According to r2SCAN with the gap of HSE06, with independent particles, In2MoO6 (Pbcn, orthorhombic) has an Im(ñ) of the film at 248 nm of 1.76 and a film RI at 248 nm of 2.35.
At the r2SCAN+rVV10 with the gap of HSE06, with independent particles level, Bi3SbSe3 (P21/m, monoclinic) shows an Im(ñ) of the film at 248 nm of 2.55 and a film RI at 248 nm of 1.08.
According to r2SCAN with the gap of HSE06, with independent particles, Bi6O6TeCl4 (I4/mmm, tetragonal) has an Im(ñ) of the film at 248 nm of 1.49 and a film RI at 248 nm of 2.86.
At the r2SCAN with the gap of HSE06, with independent particles level, TlSbO2 (C2/c, monoclinic) shows an Im(ñ) of the film at 248 nm of 1.33 and a film RI at 248 nm of 2.78.
According to r2SCAN, with independent particles, WRuB4 (P-6m2, hexagonal) has an Im(ñ) of the film at 248 nm of 2.29 and a film RI at 248 nm of 2.65.
At the r2SCAN, with independent particles level, Sm2Au9Al3 (C2/c, monoclinic) shows an Im(ñ) of the film at 248 nm of 2.15 and a film RI at 248 nm of 1.61.
At the r2SCAN with the gap of HSE06, with independent particles level, LiAgMgGeTe4 (I-4, tetragonal) shows an Im(ñ) of the film at 248 nm of 1.60 and a film RI at 248 nm of 2.69.
At the r2SCAN, with independent particles level, K3BaTa4O12 (Im-3m, cubic) shows an Im(ñ) of the film at 248 nm of 0.81 and a film RI at 248 nm of 2.50.
At the r2SCAN with the gap of HSE06, with independent particles level, KBaInWO6 (F-43m, cubic) shows an Im(ñ) of the film at 248 nm of 0.15 and a film RI at 248 nm of 2.90.
According to r2SCAN, with independent particles, Co9Al7 (Pm-3m, cubic) has an Im(ñ) of the film at 248 nm of 1.69 and a film RI at 248 nm of 2.55.
According to r2SCAN with the gap of HSE06, with independent particles, MoO3 (R-3c, rhombohedral) has an Im(ñ) of the film at 248 nm of 2.41 and a film RI at 248 nm of 2.12.
According to r2SCAN, with independent particles, Au3Si4P4H (P3m1, trigonal) has an Im(ñ) of the film at 248 nm of 2.62 and a film RI at 248 nm of 2.61.